Relaxed structures from a DFT study of interstitial C near the interface of Al2O3 on 4H-SiC(0001)

They can include metastable forms and reference structures, such as a clean host or a free molecule. Learned potentials proposed many of the starting structures, and made any amorphous part.

A periodic cell (Al50C76H4O81Si75, charge -4), relaxed in HSE06:
286
Lattice="11.0974 0 0 -0.4268 11.0892 0 0.2194 0.2714 24.2736" pbc="T T T"
C 8.189 0.812 0.141
C 10.356 3.14 0.241
C 7.342 3.765 0.225
C 4.313 4.492 0.167
C 6.481 6.701 0.166
C 0.435 8.228 0.208
C 5.595 9.67 0.226
C 0.035 0.174 0.281
C 5.199 1.568 0.34
C 3.456 7.6 0.328
C 8.68 8.95 0.262
C 2.622 10.565 0.299
C 2.252 2.401 0.351
C 1.315 5.296 0.369
C 9.471 6.022 0.42
Si 4.755 6.247 0.744
Si 6.5 0.3 0.807
Si 8.638 2.548 0.786
Si 5.631 3.318 0.841
Si 6.895 8.446 0.774
Si 0.879 9.958 0.798
Si 0.489 1.901 0.876
Si 7.737 5.492 0.857
Si 1.714 7.073 0.851
Si 3.929 9.288 0.935
Si 9.01 10.721 0.879
Si 3.51 1.142 0.998
Si 2.665 4.116 0.976
Si 10.727 4.794 1.046
Si 9.924 7.739 0.979
C 6.483 0.354 2.733
C 8.622 2.571 2.721
C 4.749 6.286 2.695
C 6.918 8.483 2.707
C 0.921 9.992 2.729
C 3.491 1.131 2.84
C 0.516 1.868 2.775
C 5.62 3.33 2.75
C 2.637 4.089 2.834
C 7.744 5.527 2.762
C 1.773 7.032 2.765
C 9.895 7.758 2.837
C 3.905 9.281 2.809
C 9.029 10.713 2.769
C 10.738 4.804 2.879
Si 5.195 8.011 3.348
Si 1.772 0.616 3.396
Si 9.89 1.355 3.378
Si 6.911 2.085 3.352
Si 3.928 2.858 3.43
Si 0.932 3.575 3.446
Si 9.014 4.293 3.408
Si 6.033 5.059 3.369
Si 3.063 5.823 3.401
Si 0.082 6.54 3.446
Si 8.173 7.256 3.388
Si 2.197 8.761 3.391
Si 10.318 9.495 3.394
Si 7.324 10.211 3.367
Si 4.36 10.98 3.416
C 1.775 0.614 5.282
C 9.887 1.361 5.273
C 6.9 2.096 5.257
C 3.916 2.847 5.311
C 0.932 3.575 5.32
C 9.027 4.31 5.296
C 6.037 5.062 5.269
C 3.059 5.808 5.295
C 0.08 6.536 5.322
C 8.175 7.267 5.279
C 5.191 8.009 5.257
C 2.199 8.751 5.289
C 10.319 9.496 5.281
C 7.323 10.219 5.261
C 4.344 10.975 5.294
Si 6.479 0.37 5.89
Si 3.484 1.11 5.908
Si 0.498 1.844 5.909
Si 8.6 2.587 5.9
Si 5.63 3.337 5.902
Si 2.636 4.083 5.933
Si 10.743 4.808 5.931
Si 7.747 5.547 5.905
Si 4.765 6.294 5.91
Si 1.782 7.031 5.943
Si 9.884 7.77 5.907
Si 6.895 8.499 5.894
Si 3.913 9.244 5.905
Si 0.925 9.981 5.912
Si 9.03 10.721 5.888
C 6.472 0.371 7.76
C 3.481 1.106 7.779
C 0.499 1.844 7.777
C 8.597 2.59 7.779
C 5.631 3.34 7.781
C 2.633 4.077 7.812
C 10.746 4.81 7.809
C 7.755 5.552 7.781
C 4.763 6.292 7.79
C 1.779 7.025 7.827
C 9.882 7.772 7.776
C 6.892 8.502 7.768
C 3.911 9.247 7.792
C 0.925 9.978 7.782
C 9.028 10.721 7.763
Si 11.167 0.115 8.404
Si 8.171 0.858 8.393
Si 5.194 1.607 8.389
Si 2.21 2.34 8.417
Si 10.311 3.073 8.403
Si 7.332 3.841 8.434
Si 4.346 4.566 8.436
Si 9.461 6.053 8.429
Si 6.473 6.779 8.425
Si 0.484 8.263 8.44
Si 8.595 8.995 8.409
Si 5.627 9.737 8.421
Si 2.62 10.473 8.441
Si 1.354 5.299 8.489
Si 3.491 7.528 8.453
C 5.193 1.612 10.244
C 8.159 0.853 10.266
C 2.214 2.329 10.286
C 10.303 3.058 10.263
C 7.344 3.852 10.338
C 4.351 4.555 10.316
C 9.47 6.062 10.293
C 6.473 6.775 10.286
C 3.493 7.541 10.336
C 0.474 8.268 10.308
C 8.587 8.998 10.275
C 5.638 9.746 10.298
C 2.607 10.475 10.334
C 10.73 11.198 10.267
C 1.357 5.29 10.408
Si 8.599 2.564 10.849
Si 6.456 0.385 10.904
Si 3.497 1.109 10.905
Si 0.499 1.831 10.858
Si 5.637 3.322 10.9
Si 10.699 4.785 10.945
Si 4.776 6.292 10.936
Si 9.867 7.783 10.937
Si 3.938 9.278 10.948
Si 9.018 10.713 10.863
Si 2.656 4.028 10.985
Si 7.78 5.611 10.992
Si 1.768 7.067 10.965
Si 6.89 8.486 10.962
Si 0.885 9.979 10.993
H 0.524 1.79 12.327
H 4.785 6.269 12.413
O 6.337 0.538 12.545
O 8.499 2.429 12.495
O 10.463 4.622 12.5
O 1.763 7.262 12.542
O 4.052 9.497 12.537
O 9.057 10.736 12.493
O 3.673 1.144 12.556
O 5.651 3.168 12.554
O 2.843 3.793 12.569
O 7.888 5.787 12.599
O 9.718 7.906 12.578
O 6.917 8.342 12.553
O 0.727 9.937 12.617
Al 4.048 2.834 13.476
Al 4.395 10.994 13.455
Al 6.926 2.21 13.614
Al 8.03 7.374 13.554
Al 9.369 3.899 13.663
Al 10.074 9.378 13.679
Al 9.564 0.931 13.775
Al 1.954 8.257 13.936
O 10.355 2.464 14.13
O 5.081 1.672 14.515
O 7.702 3.64 14.472
O 10.323 10.977 14.539
O 7.963 0.935 14.558
O 8.613 8.8 14.616
O 2.698 9.886 14.592
O 4.085 4.052 14.798
O 2.842 6.959 14.831
O 0.411 8.769 14.756
Al 1.006 10.76 14.798
O 1.938 1.38 14.886
O 9.699 4.992 15.03
Al 0.692 2.555 15.134
O 1.178 4.277 15.12
O 5.177 10.44 15.096
Al 2.719 5.152 15.157
O 7.628 6.67 15.229
Al 7.941 4.953 15.71
Al 6.744 11.056 15.745
Al 3.858 9.515 15.984
Al -0.022 5.291 16.072
Al 4.8 1.157 16.211
Al 8.087 8.243 16.262
Al 4.641 4.155 16.531
O 0.642 6.787 16.458
Al 3.183 7.133 16.62
O 4.745 8.079 16.614
Al 0.284 8.469 16.627
O 0.604 10.454 16.624
O 10.946 2.191 16.704
O 6.435 4.118 16.735
O 6.466 1.215 16.857
O 2.354 8.693 16.899
O 7.385 9.916 16.88
O 3.515 10.93 17.043
C 3.291 5.334 17.063
O 4.195 2.507 17.181
O 9.629 8.429 17.178
O 8.93 4.955 17.313
Al 0.288 0.723 17.542
Al 6.94 2.719 17.728
O 0.323 4.526 17.701
O 7.223 7.327 17.73
Al 10.077 3.404 17.856
Al 1.942 10.242 17.867
O 8.608 2.428 18.11
Al 1.953 4.946 18.331
Al 5.46 7.654 18.256
O 1.889 0.889 18.353
Al 8.57 6.335 18.373
Al 3.29 1.942 18.587
O 0.603 8.83 18.598
O 9.73 11.071 18.562
Al 7.104 10.221 18.65
O 5.552 9.452 18.866
Al 9.903 8.938 19.009
O 3.78 7.613 19.088
O 2.391 3.34 19.235
O 10.631 2.521 19.383
O 6.249 3.281 19.357
O 9.738 7.137 19.41
Al 2.05 8.008 19.424
Al 9.239 1.275 19.453
O 2.63 9.822 19.453
O 7.384 0.725 19.556
O 4.601 1.049 19.562
O 1.609 6.194 19.57
O 5.594 6.242 19.565
O 8.164 9.249 19.603
Al 4.261 10.331 19.64
O 8.224 5.298 19.803
Al 6.563 4.909 19.998
Al 1.026 2.804 20.223
Al 6.014 1.896 20.451
Al 4.237 6.869 20.666
Al 9.414 6.238 20.93
O 10.171 9.443 20.943
O 1.6 1.347 21.12
O 9.658 0.827 21.179
O 0.755 4.197 21.242
O 2.503 7.758 21.238
Al 1.583 5.973 21.381
Al 8.426 9.122 21.381
O 4.335 10.07 21.383
O 3.486 5.411 21.498
O 4.544 2.544 21.629
Al -0.165 11.105 21.589
O 10.987 6.86 21.734
O 8.187 7.327 21.698
O 7.316 2.229 21.807
O 6.489 4.968 21.834
O 5.498 7.716 21.763
O 1.094 9.832 22.047
O 7.122 10.218 22.013
Al 3.089 1.511 22.123
O 9.302 4.666 22.073
Al 2.772 9.387 22.078
Al 8.323 0.774 22.384
Al 7.744 3.863 22.536
Al 6.734 6.7 22.462
Al -0.087 8.529 22.479
Al 5.515 9.411 22.549
Al 4.056 4.112 22.553
Al 10.929 4.267 22.739
O 9.322 9.158 23.134
O 2.953 11.145 23.126
O 11.111 0.67 23.185
O 2.692 2.889 23.181
O 1.272 5.359 23.234
O 3.744 8.544 23.312
H 5.384 1.831 23.522
H 9.753 6.337 23.607

A periodic cell (Al50C75H4O81Si75), relaxed in r2SCAN:
285
Lattice="11.0974 0 0 -0.4268 11.0892 0 0.2194 0.2714 24.2736" pbc="T T T"
C 8.212 0.808 0.113
C 0.061 0.205 0.23
C 10.362 3.129 0.234
C 7.345 3.76 0.214
C 4.313 4.5 0.156
C 6.477 6.702 0.152
C 0.423 8.216 0.193
C 8.68 8.943 0.247
C 5.583 9.679 0.208
C 5.209 1.57 0.326
C 2.257 2.416 0.343
C 3.448 7.622 0.304
C 2.583 10.601 0.273
C 1.306 5.29 0.352
C 9.468 6.009 0.411
Si 6.513 0.293 0.81
Si 8.644 2.541 0.787
Si 5.644 3.318 0.843
Si 4.765 6.243 0.752
Si 6.887 8.43 0.775
Si 0.89 9.896 0.839
Si 0.508 1.919 0.905
Si 7.736 5.482 0.858
Si 1.726 7.067 0.857
Si 8.998 10.686 0.875
Si 3.531 1.151 1.01
Si 2.69 4.12 0.988
Si 9.918 7.713 0.98
Si 3.946 9.279 0.966
Si 10.721 4.779 1.051
C 6.493 0.345 2.732
C 8.627 2.558 2.721
C 4.752 6.281 2.698
C 6.922 8.476 2.705
C 0.927 9.977 2.735
C 3.498 1.12 2.843
C 0.524 1.857 2.787
C 5.623 3.32 2.75
C 2.64 4.08 2.837
C 7.745 5.516 2.761
C 1.776 7.019 2.764
C 9.895 7.745 2.833
C 3.907 9.272 2.817
C 9.052 10.707 2.755
C 10.74 4.789 2.88
Si 1.782 0.606 3.417
Si 9.896 1.348 3.395
Si 6.918 2.075 3.367
Si 3.938 2.847 3.446
Si 9.014 4.279 3.42
Si 6.04 5.044 3.384
Si 3.071 5.809 3.419
Si 8.175 7.239 3.402
Si 5.208 7.994 3.37
Si 2.206 8.74 3.416
Si 10.32 9.473 3.415
Si 7.333 10.198 3.379
Si 4.373 10.971 3.437
Si 0.936 3.564 3.465
Si 0.081 6.521 3.456
C 1.782 0.592 5.302
C 9.894 1.341 5.291
C 6.905 2.075 5.272
C 3.922 2.825 5.322
C 0.936 3.553 5.336
C 9.027 4.287 5.307
C 6.041 5.042 5.282
C 3.065 5.787 5.308
C 0.081 6.513 5.329
C 8.179 7.248 5.293
C 5.199 7.99 5.273
C 2.206 8.731 5.303
C 10.324 9.476 5.298
C 7.335 10.201 5.274
C 4.352 10.956 5.312
Si 6.487 0.351 5.918
Si 3.49 1.092 5.934
Si 0.503 1.822 5.94
Si 8.604 2.565 5.927
Si 5.636 3.315 5.924
Si 2.641 4.058 5.949
Si 10.74 4.783 5.946
Si 7.75 5.526 5.926
Si 4.772 6.272 5.931
Si 9.888 7.748 5.93
Si 6.903 8.48 5.921
Si 3.92 9.223 5.928
Si 0.929 9.959 5.939
Si 9.039 10.704 5.92
Si 1.784 7.007 5.953
C 6.478 0.34 7.793
C 3.489 1.083 7.808
C 0.507 1.812 7.818
C 8.6 2.559 7.81
C 5.636 3.311 7.806
C 2.64 4.044 7.827
C 10.741 4.774 7.823
C 7.759 5.524 7.804
C 4.771 6.264 7.813
C 1.783 6.99 7.832
C 9.888 7.742 7.802
C 6.898 8.476 7.8
C 3.917 9.216 7.816
C 0.933 9.943 7.815
C 9.037 10.696 7.801
Si 8.172 0.828 8.439
Si 5.202 1.579 8.425
Si 10.311 3.039 8.44
Si 8.602 8.968 8.443
Si -0.346 11.169 8.449
Si 2.217 2.315 8.453
Si 7.336 3.814 8.462
Si 4.352 4.537 8.451
Si 1.35 5.262 8.472
Si 9.462 6.022 8.453
Si 6.48 6.749 8.456
Si 3.491 7.492 8.466
Si 0.494 8.218 8.46
Si 5.628 9.707 8.457
Si 2.633 10.449 8.46
C 8.156 0.813 10.324
C 5.2 1.582 10.29
C 10.3 3.015 10.312
C 4.351 4.523 10.343
C 9.474 6.027 10.321
C 6.482 6.74 10.329
C 0.496 8.197 10.345
C 8.597 8.965 10.314
C 5.625 9.702 10.35
C 10.757 11.144 10.333
C 2.224 2.31 10.352
C 7.343 3.823 10.372
C 1.345 5.236 10.374
C 3.481 7.486 10.358
C 2.631 10.45 10.355
Si 0.503 1.792 10.913
Si 8.587 2.53 10.901
Si 5.641 3.294 10.936
Si 9.024 10.677 10.918
Si 6.446 0.34 10.971
Si 3.51 1.085 10.951
Si 2.647 4.031 10.955
Si 10.701 4.749 10.963
Si 7.793 5.571 11.034
Si 4.785 6.258 10.959
Si 1.769 6.96 10.968
Si 9.873 7.744 10.973
Si 6.896 8.455 10.999
Si 3.925 9.213 10.963
Si 0.936 9.901 10.988
H 0.541 1.754 12.386
H 4.764 6.228 12.447
O 10.55 4.642 12.54
O 9.079 10.72 12.549
O 6.255 0.451 12.61
O 3.649 1.156 12.621
O 8.472 2.44 12.552
O 5.618 3.186 12.6
O 2.796 4.006 12.629
O 1.813 6.905 12.612
O 9.742 7.889 12.619
O 6.914 8.316 12.593
O 3.898 9.338 12.59
O 0.927 9.68 12.626
O 7.952 5.737 12.652
Al 4.313 10.871 13.491
Al 4.035 2.85 13.56
Al 8.062 7.391 13.577
Al 6.916 2.259 13.709
Al 9.372 4.003 13.693
Al 1.946 8.393 13.738
Al 10.123 9.357 13.749
Al 9.593 0.972 13.795
Al 2.566 5.311 13.992
O 10.358 2.539 14.157
O 10.48 11.027 14.449
O 7.986 0.968 14.604
O 5.119 1.827 14.608
O 7.733 3.689 14.558
O 8.645 8.845 14.64
O 2.713 10.022 14.603
O 3.937 4.284 14.747
O 2.839 6.964 14.724
O 0.431 8.638 14.784
O 2.043 1.574 14.885
Al 1.113 10.952 14.872
O 1.257 4.445 14.952
Al 0.725 2.696 15.107
O 9.742 5.143 15.065
O 5.168 10.441 15.118
O 7.603 6.732 15.235
Al 7.895 5.042 15.729
Al 6.718 11.109 15.778
Al 0.124 5.406 15.956
Al 3.864 9.506 16.026
Al 4.753 1.26 16.248
Al 8.101 8.282 16.265
Al 4.443 4.308 16.446
Al 2.944 7.051 16.503
O 1.015 6.766 16.622
O 4.634 7.922 16.572
Al 0.372 8.492 16.627
O 0.628 10.534 16.608
O 10.983 2.244 16.666
O 6.244 4.247 16.712
O 6.411 1.288 16.887
O 2.361 8.759 16.862
O 7.392 9.953 16.89
O 4.047 2.654 17.128
O 9.695 8.37 17.136
O 3.512 10.985 17.058
O 8.796 4.922 17.337
Al 0.278 0.785 17.549
O 0.301 4.571 17.555
Al 6.905 2.845 17.663
O 7.212 7.366 17.724
Al 10.021 3.444 17.768
Al 1.949 10.3 17.875
O 8.567 2.43 18.051
Al 5.423 7.649 18.201
Al 1.872 5.019 18.269
O 1.874 0.937 18.379
Al 8.522 6.339 18.386
Al 3.261 2.008 18.578
O 0.608 8.864 18.571
O 9.734 11.106 18.565
Al 7.08 10.219 18.655
O 5.506 9.45 18.819
O 3.718 7.526 18.998
Al 9.904 8.924 18.987
O 2.345 3.443 19.145
O 10.599 2.587 19.325
O 6.233 3.305 19.326
Al 9.216 1.314 19.428
O 9.742 7.124 19.391
Al 2.039 8.031 19.399
O 2.646 9.824 19.442
O 4.582 1.103 19.516
O 1.563 6.209 19.524
O 5.563 6.226 19.506
O 7.377 0.715 19.588
O 8.158 9.236 19.576
Al 4.261 10.389 19.616
O 8.201 5.315 19.828
Al 6.541 4.915 19.995
Al 1 2.843 20.17
Al 6.014 1.912 20.415
Al 4.226 6.864 20.622
Al 9.416 6.233 20.926
O 10.163 9.449 20.911
O 1.593 1.379 21.061
O 9.685 0.865 21.199
O 0.758 4.213 21.223
O 2.512 7.756 21.191
Al 1.583 5.972 21.351
Al 8.415 9.118 21.355
O 4.328 10.119 21.369
O 3.47 5.411 21.462
Al -0.156 11.106 21.509
O 4.526 2.556 21.608
O 11.002 6.863 21.722
O 8.198 7.333 21.706
O 5.498 7.73 21.707
O 7.299 2.244 21.79
O 6.455 4.975 21.832
Al 2.772 9.378 22.029
O 1.096 9.828 21.994
O 7.115 10.217 21.992
Al 3.068 1.53 22.094
O 9.303 4.664 22.07
Al 8.284 0.782 22.337
Al 6.723 6.713 22.443
Al -0.089 8.535 22.446
Al 7.734 3.874 22.521
Al 4.071 4.13 22.528
Al 5.509 9.419 22.517
Al 10.927 4.247 22.723
O 9.336 9.208 23.11
O 2.915 11.151 23.125
O 0.255 0.694 23.171
O 2.677 2.9 23.175
O 1.279 5.35 23.227
O 3.738 8.521 23.267
H 5.386 1.828 23.508
H 9.75 6.323 23.598
